Computed values

[a mean-field microkinetic model on optB88-vdW//rev-vdW-DF2 (worse than guessing on published processes)] tungsten thermal ALD on W(110) with W((CH3)3CN)2(N(CH3)2)2 in the first half-cycle and CH3CH(CH3)OH in the second, doses: 10 Pa for 2 s then 100 Pa for 10 s, with 5 s purges (remark: this model missed its lab check; the model has no sink for the precursor's carbon, so any that stays limits growth; no growth of W, with solid C favoured; that may be false, as this functional puts deposition too far uphill): net W growth per cycle at 100 °C = 0.00 atoms/nm², net W growth per cycle at 200 °C = 0.00 atoms/nm²